Simulation summary

crystal; space group; system; theory; result
Na3CrF5; Cm; -; r²SCAN+U; "mass density 3.02 g/cm³; decomposition energy (negative if stable) 95 meV per atom"
Co2Fe4Li5As6; Cmm2, #35; double counting: fixed, bands: r2scan, kelvin: 600; r²SCAN+DMFT at 600 K with a fixed double counting; spectral weight on magnetic ions normalised to the total at the poorer edge of the DMFT energy gap, assigned 0 if there is no gap or a broad band sets it 0.00 %
NiSr3O5; I4/mmm, #139; -; r²SCAN+U; E_form -2.18 eV atom⁻¹
Ti4Cr2AlSn; Pmmm; -; PBEsol+DMFT at 600 K with a fixed double counting; spectral weight on magnetic ions normalised to the total at the poorer edge of the DMFT energy gap, assigned 0 if there is no gap or a broad band sets it 0.00 %
Pd4Ni2Te; P4/mmm, #123; -; r2SCAN; "mass density 9.99 g/cm³; decomposition energy (negative if stable) 93 meV per atom; cohesion energy 4.07 eV atom⁻¹; electronic density of states at the Fermi level N(EF) 0.44 per eV per atom"
SnCa3O4; P21/m, #11; -; r2SCAN; "mass density 4.05 g/cm³; decomposition energy (negative if stable) 75 meV per atom; cohesion energy 5.34 eV atom⁻¹"
Ni2AuF6; P21/c; -; r²SCAN+U; bulk modulus B 80 GPa
Ba4IrO8; C2/m, #12; -; HSE06; calculated direct band gap 2.01 eV
VSn2O6; Pbcn, #60; -; r²SCAN+U+rVV10; E_form -2.11 eV atom⁻¹
PtSrAs2O5; Pnma, #62; -; r2SCAN; atomic volume 16.2 Å³/atom
AlInSb2; P-4m2, #115; -; r²SCAN+rVV10; net magnetic moment μ 0.00 μB/atom
RhGa2CuS5; Pm, #6; -; r²SCAN+rVV10; atomic volume 18.9 Å³/atom
Cu3Y2As4; Cmcm, #63; -; r²SCAN+rVV10; "mass density 6.96 g/cm³; decomposition energy (negative if stable) 26 meV per atom; cohesion energy 4.53 eV atom⁻¹; electronic density of states at the Fermi level N(EF) 0.24 per eV per atom"
CoBa4O4S; P3m1, #156; -; r2SCAN; "largest site-resolved magnetic moment 2.17 μB; μ_0M_s 0.00 T; energy of the lowest non-ferromagnetic order relative to the ferromagnetic state -7 meV per magnetic atom"
Mo4AlLiO8; F-43m, #216; -; derived from the RPA on the spins' coupling (on r²SCAN+U's orbitals); RPA energy of the ferromagnetic state relative to the most stable antiparallel order 467 meV per magnetic atom
Bi2Sb; C2/m, #12; -; r²SCAN+rVV10; net magnetic moment μ 0.00 μB/atom